Computed values

Compound; Space group; Case; Functional; Result; observed
Ba4CdGe6; P-6m2; -; PBE; formation energy -0.52 eV per atom; -
LiIrSb; P4/nmm, #129; -; r²SCAN; net magnetic moment 0.00 μB per atom; -
LaTh2; Immm, #71; -; PBEsol with the coupling to phonons; Sommerfeld coefficient γ 18.57 mJ/(mol K²); -
BiBrF2; C2/m, #12; -; optB86b-vdW; net magnetic moment 0.00 μB per atom; -
YAu2Cl7; P1, #1; -; HSE06; calculated band gap 1.80 eV; -
CsNbO3; C2/m, #12; -; r²SCAN; "highest vibration at Γ, without the longitudinal shift 832 cm⁻¹; scattering efficiency of the strongest Raman line between 120 and 400 cm⁻¹ 83.9 10⁻⁹ per cm and steradian; scattering efficiency of all the Raman lines between 120 and 400 cm⁻¹, longitudinal ones aside 599.4 10⁻⁹ per cm and steradian; share of the strongest Raman line between 120 and 400 cm⁻¹ in the spectrum's area 6 %"; -
CaI2; P-3m1; -; HSE06; calculated band gap 4.55 eV; band gap = 6.0 eV
PbFCl-type PbIF; -; -; an optimally tuned hybrid (PBE-based); "tuned share of exact exchange at short range 36.2 %; spread of the Wannier function that it's tuned on 3.39 Å²"; -
Ir2ZnAl; P4/mmm, #123; element: Zn; PBEsol, harmonic; root-mean-square displacement of Zn along one axis at 298 K by PBEsol 0.066 Å; -
CsAcZr2O6; Pmma; -; r²SCAN; calculated band gap 3.56 eV; -
Tb3AuSnS7; P63; -; r²SCAN; formation energy -1.61 eV per atom; -
PbSO4; I41/a, #88; -; r²SCAN; "density 6.34 g/cm³; energy above competing phases 32 meV/atom; cohesive energy 4.41 eV/atom"; "PbSO4 (Pnma): cohesive energy = 2390.4 kJ/mol (298.15 K, atomisation enthalpy at 298 K); PbSO4 (anglesite, Pnma): density = 6.4 g/cm³ (specific gravity)"
TiSi2O6; P43212, #96; -; r2SCAN+rVV10; volume 15.2 Å³ per atom; -
CaPb3I8; R-3m, #166; -; HSE06; calculated least direct gap 3.03 eV; -
KNi2S3; P-3m1, #164; -; PBEsol, on the structure from r2SCAN, of the electrons alone, at long wavelengths; "refractive index in PBEsol 3.689; birefringence in PBEsol 2.136"; -
MnCrN2; P4/mmm; -; r²SCAN; volume 9.1 Å³ per atom; -